Computed values

r2SCAN-L gives an Ag dopant on a Ni site (Ag(Ni)) (11-fold site) in Ni5Si2 (P2/m) (site fraction 1/20) a density of states N(E) averaged over approximately EF ± 0.4 eV of 0.561 states/eV per atom.

r²SCAN gives Ni6In2N (Fm-3m) (remark: doubtful: the average over energy may be far from the value at the Fermi level itself, and can even change the other way) a density of states N(E) averaged over approximately EF ± 0.4 eV of 0.579 states/eV per atom.

r2SCAN+SOC gives a Ta dopant on an Al site (Ta(Al)) in Pt3Al (I4/mcm) (site fraction 1/8) a density of states N(E) averaged over approximately EF ± 0.4 eV of 0.487 states/eV per atom.

rev-vdW-DF2 predicts that ZrNbW4 (F-43m) has a density of states N(E) averaged over approximately EF ± 0.4 eV of 0.620 states/eV per atom.

rVV10 gives a neutral missing Se atom (v(Se)) (site 3 of 3) in NbW3S2Se6 (Imm2) (calculated in a cell of 24 atoms) a density of states N(E) averaged over approximately EF ± 0.4 eV of 0.431 states/eV per atom.

PBEsol predicts that Hf4SnC2As (P-6m2) has a density of states N(E) averaged over approximately EF ± 0.4 eV of 0.340 states/eV per atom.

PBEsol predicts that a neutral missing Ti atom (v(Ti)) in Ti2AlO (P6_3/mmc) (calculated in a cell of 32 atoms) has a density of states N(E) averaged over approximately EF ± 0.4 eV of 0.566 states/eV per atom.

rVV10 predicts that a Ga dopant on a vanadium site (Ga(V)) in VSnS2Se2 (P-3m1) (site fraction 1/4) has a density of states N(E) averaged over approximately EF ± 0.4 eV of 0.448 states/eV per atom, a DOS spin polarization near EF of 56.05 %, a total magnetization of the cell of 2.082 μ_B and a maximum site-projected spin moment of 0.969 μ_B.